2H-MoSe2 (P63/mmc) with As on 2.08% of the Se sites (6.7×10²⁰ cm⁻³), bulk layered crystal, periodic array of neutral dopants, at the undoped r2SCAN+rVV10 lattice, no spin-orbit coupling | r2SCAN on r2SCAN+rVV10 geometries (remark: the same calculation in HSE06 missed its lab check; the sampled k-points may miss some valleys) | hole effective mass from the plasma frequency (undoped host in jellium, same p) 1.00 m_e | unscreened plasma energy of the pristine host with as many holes and a uniform compensating background charge 0.961 eV